Calculated properties

Task: estimate the DFT-r2SCAN result for the O interstitial at the NiSi2(111)/3C-SiC(111) coincidence interface with both sides Si-terminated (one solute atom per 1.13 nm², matched at 9:13 surface cells, rotated by 13.9°, SiC strained by 2.9% and 2.9%) (remark: not checked against measurements; an idealized interface, with no sites tried inside the SiC; the conductor would break within itself first).
Answer: fracture-surface segregation energy of an interstitial solute relative to bulk NiSi2, solute on the NiSi2 side (negative if bound) -1.42 eV

Task: estimate the DFT-r2SCAN result for interstitial O at the Si-terminated NiSi2(111)/Ta-terminated WC-type TaN(0001) coincidence interface (one solute atom per 0.88 nm², matched at 7:12 surface cells, rotated by 10.9°, TaN strained by -1% and -1%) (remark: not checked against measurements; an idealized interface, with no sites tried inside the TaN; the host has moments that may be an artifact; the conductor would break within itself first).
Answer: free-surface segregation energy (interstitial, bulk NiSi2 reference, solute on the TaN fracture face, negative = binding) -4.64 eV